Calculated properties

## cubic ordered ZnSe₀.₂₅S₀.₇₅ (P4̄3m), substitutional B on the Se site (B_Se), an ordered alloy
r2SCAN results
remark: this charge state isn't settled
Bader charge of the B atom in charge state +1: 0.04 e
Bader charge of the B atom in charge state -1: -0.67 e

## Dy2O3 (Ia-3), interstitial B
r2SCAN results
remark: this charge state isn't settled
Bader charge of the B atom in charge state -2: -0.59 e